{"compound": "clean (0001) surface of β-Si₃N₄", "system": "C atom (bonded to 3 H and N; C-N 1.50 Å; one of 3 alike) of intact adsorbed Hf(NEtMe)4, coverage = 0.67/nm2", "method": "HSE06 ΔSCF on r²SCAN+rVV10 geometries", "remark": "its lab check passed, but had no case like this; the surface is metastable, as it has a lower form; partly dissociated, with a bond stretched by over 18%", "core-level C 1s binding energy (from the vacuum level of the adsorbate-free surface, calibrated to one measured line) [eV]": 291.18}
{"compound": "the gas-phase dissociative ionization e⁻ + Co(CO)(NO)(CNMe) → Co(CO)(CNMe) + NO⁺ + 2 e⁻", "system": "CNMe: methyl isocyanide", "method": "CCSD(T)//ωB97X-D3(BJ)", "remark": "not checked against measurements; some of this molecule's thresholds have a large triples correction", "thermochemical threshold energy at 0 K [eV]": 10.90}